crystal & case & theory & remark & transition level above valence band of amorphous In2O3 (+3/+2) [eV] \\
\hline
O vacancy whose neighbors include 2 N in place of 2 O, near the interface of a-HfO$_{2}$ on a-In$_{2}$O$_{3}$ & 0.6 Å into the amorphous In2O3 from interface 1 & DFT-r2SCAN & one site in one model; one charge is only metastable; the glass itself may hold the carrier; the defect moves or rebonds away from this site; includes a wider rearrangement of the stack; an unsure charge correction; the same calculation in HSE06 missed its lab check & 1.60 \\